Simulation summary

Calculations on Cu substituting for Mg in Mg2AuIn (P4/mmm) (1 in 16) with hybrid DFT (HSE06) yield a mean density of states in a window of roughly ±0.4 eV centred on E_F of 0.299 states/eV per atom.

Calculations on substitutional antimony on the niobium site (Sb_{Nb}) (site 2 of 2) in Ca₂Nb₃O₈ (C2/m) (on 1 of 6 sublattice sites) with HSE03 (remark: doubtful: the average over energy may be far from the value at the Fermi level itself, and can even change the other way) yield a mean density of states in a window of roughly ±0.4 eV centred on E_F of 0.101 states/eV per atom.

Calculations on Sb₂VZr₆ (P31m) with MS-PBEl yield a mean density of states in a window of roughly ±0.4 eV centred on E_F of 0.862 states/eV per atom.

With DFT (r2SCAN), we obtain for AgCu₂I₄ (I4̄) a mean density of states in a window of roughly ±0.4 eV centred on E_F of 0.766 states/eV per atom.